DFT results

r2SCAN+rVV10 gives the reaction Ru(tmm)(CO)3 → C7H5O3Ru* + H* (by C-H scission; Ru(tmm)(CO)3 = tricarbonyl(trimethylenemethane)ruthenium) at a full inhibitor layer of butylsilane (bound by SiH3(nBu) → SiC4H10* + H2; 6.3 per nm²), less one molecule per cell, on pristine Ru(0001) (1.57 nm² cell) (remark: not checked against measurements; from a constrained structure, not a true saddle; the inhibitors move aside, over an unknown barrier; the reference layer relaxed to a lower form) a transition-state energy (relative to the separated reactants) of 4.23 eV, an activation barrier (from the adsorbed state) of 4.64 eV and a shift of the transition-state energy by the inhibitor (inhibited less uninhibited surface, each at its best site) of 7.86 eV.
optB88-vdW//r2SCAN+rVV10 gives the reaction Ru(PhEt)(Et-chd) → Ru(PhEt)* + Et-chd* (Ru(PhEt)(Et-chd) = (1-ethyl-1,4-cyclohexadiene)(ethylbenzene)ruthenium) at a full inhibitor layer of acetic acid (bound by AcOH → C2H3O2* + ½ H2; 6.7 per nm²) on pristine Cu(111) (1.48 nm² cell) (remark: not checked against measurements; a surface atom is drawn up, over an unknown barrier; from a constrained structure, not a true saddle) a transition-state energy (relative to the separated reactants) of 1.77 eV, an activation barrier (from the adsorbed state) of 2.54 eV and a shift of the transition-state energy by the inhibitor (inhibited less uninhibited surface, each at its best site) of 1.95 eV.
rev-vdW-DF2//r2SCAN+rVV10 gives the reaction [C2H3O2]* + Mo(CO)6 → [C2H3O2]Mo(CO)5* + CO at a full inhibitor layer of acetic acid (bound by AcOH → C2H3O2* + ½ H2; 5.6 per nm²) on bare TiN(100) slab (1.78 nm² cell) (remark: not checked against measurements; other bonds change too) a transition-state energy (relative to the separated reactants) of 2.04 eV, an activation barrier (from the adsorbed state) of 2.40 eV, a reaction energy (from the separated reactants to the adsorbed products) of 1.32 eV and a reaction energy (from the separated reactants to the separated products) of 1.33 eV.
rev-vdW-DF2//r2SCAN+rVV10 predicts that the reaction Mo(cht)(CO)3 → Mo(cht)(CO)2* + CO* (Mo(cht)(CO)3 = tricarbonyl(cycloheptatriene)molybdenum) at a full inhibitor layer of acetic acid (bound by AcOH → C2H3O* + O* + ½ H2; 3.9 per nm²) on pristine Mo(110) (1.54 nm² cell) (remark: not checked against measurements; a spectator ligand has slipped on or left its metal; from a constrained structure, not a true saddle; the top may be a constrained point on the way into the layer) has a transition-state energy (relative to the separated reactants) of 0.62 eV, an activation barrier (from the adsorbed state) of 1.29 eV and a shift of the transition-state energy by the inhibitor (inhibited less uninhibited surface, each at its best site) of 5.56 eV.
rev-vdW-DF2//r2SCAN+rVV10 gives the reaction [C4H9S]* + MoCl5 → Cl* + [C4H9S]MoCl4 at a full inhibitor layer of butanethiol (bound by BuSH + F* → C4H9S* + HF; 4.2 per nm²), less one molecule per cell, on a-HfO2 surface covered with fluorine at 6.7 atoms/nm² (1.19 nm² cell) (remark: not checked against measurements; from a constrained structure, not a true saddle; one patch of a glass that a learned potential made; the slab has a lower form; the top may be a constrained point on the way into the layer) a transition-state energy (relative to the separated reactants) of -0.43 eV.
HSE06-D3(BJ)//r2SCAN+rVV10 predicts that the reaction O-H* + Ru(EtCp)2 → O-Ru(EtCp)* + EtCpH (Ru(EtCp)2 = bis(ethylcyclopentadienyl)ruthenium) at a full inhibitor layer of benzoic acid (bound by PhCOOH + OH* → C7H5O2* + H2O; 3.4 per nm²), less one molecule per cell, on amorphous SiO2 film surface with an areal OH density of 4.1/nm² (1.45 nm² cell) (remark: not checked against measurements; one patch of a glass that a learned potential made; the slab has a lower form) has a transition-state energy (relative to the separated reactants) of 2.84 eV, an activation barrier (from the adsorbed state) of 4.10 eV, a reaction energy (from the separated reactants to the adsorbed products) of 2.16 eV and a reaction energy (from the separated reactants to the separated products) of 2.39 eV.
HSE06-D3(BJ)//r2SCAN+rVV10 gives the reaction [C7H5O2]* + MoCl5 → Cl* + [C7H5O2]MoCl4* at a full inhibitor layer of benzoic acid (bound by PhCOOH + OH* → C7H5O2* + H2O; 4.5 per nm²), less one molecule per cell, on amorphous Al2O3 film surface with an areal OH density of 7.2/nm² (1.11 nm² cell) (remark: not checked against measurements; from a constrained structure, not a true saddle; one patch of a glass that a learned potential made; the slab has a lower form) a transition-state energy (relative to the separated reactants) of 1.49 eV and an activation barrier (from the adsorbed state) of 2.37 eV.
optB88-vdW//r2SCAN+rVV10 predicts that the reaction Mo(MeCp)(CO)2(NO) → Mo(MeCp)(CO)2(NO)* (between the inhibitors; Mo(MeCp)(CO)2(NO) = dicarbonyl(methylcyclopentadienyl)(nitrosyl)molybdenum) at a full inhibitor layer of butanethiol (bound by BuSH → C4H9S* + ½ H2; 6.1 per nm²), less one molecule per cell, on bare W(110) (1.48 nm² cell) (remark: not checked against measurements; the reference layer relaxed to a lower form; the top may be a constrained point on the way into the layer) has a transition-state energy (relative to the separated reactants) of 0.69 eV and an activation barrier (from the adsorbed state) of 1.54 eV.